Calculated properties

HNEt2 adsorbed on amorphous SiO2 with 4.1 OH per nm², coverage 0.69 per nm², intact by rev-vdW-DF2//r2SCAN+rVV10 (remark: the same calculation in r2SCAN+rVV10 missed its lab check; one small patch, and a learned potential made the glass; the surface is metastable, as it has a lower form; at best metastable, as a reacted form is lower in r2SCAN+rVV10) => energy of adsorption, negative when adsorption is favorable -1.05 eV
N2O adsorption on Si(100)-2×1 with a single F on each atom of every dimer, coverage 0.85 per nm², intact by ωB97M-V//r2SCAN+rVV10 (remark: not checked against measurements; at best metastable, as a reacted form is lower in r2SCAN+rVV10) => energy of adsorption, negative when adsorption is favorable -0.45 eV
AlEt3 adsorbed on bare α-Al2O3(0001), coverage 0.73 per nm², intact by ωB97M-V//r2SCAN+rVV10 (remark: not checked against measurements; counts from the monomer, though the vapour can be largely dimers; at best metastable, as a reacted form is lower in r2SCAN+rVV10) => energy of adsorption, negative when adsorption is favorable -2.96 eV
ZrCp(NMe2)3 adsorbed on chlorinated monoclinic HfO2(-111), with 2.3 terminal Cl and 6.9 bridging Cl per nm², coverage 0.76 per nm², intact by rev-vdW-DF2//r2SCAN+rVV10 (remark: not checked against measurements) => energy of adsorption, negative when adsorption is favorable -0.64 eV